w-AlN, S–Zn complex (S(N)–Zn(Al)), charge +1, spin 1/2, about Cs symmetry, nucleus: Al with 4 N at 1.89 Å, 2.87 Å from the atom with the most spin; HSE06 hybrid DFT (remark: the isotropic part lacks core polarization); isotropic ²⁷Al hyperfine coupling a: 6.83 MHz; axial ²⁷Al hyperfine coupling b (A∥ = a + 2b): 0.40 MHz
α-Al₂O₃ (R3̄c), C–Cu complex (C(O)–Cuᵢ), charge +1, spin 1, about C1 symmetry, nucleus: Al with 5 O at 1.84 to 2.04 Å and 1 C at 2.02 Å, 2.02 Å from the atom with the most spin; PBEsol on HSE06 geometries (remark: the isotropic part lacks core polarization); isotropic ²⁷Al hyperfine coupling a: 23.2 MHz; axial ²⁷Al hyperfine coupling b (A∥ = a + 2b): 3.31 MHz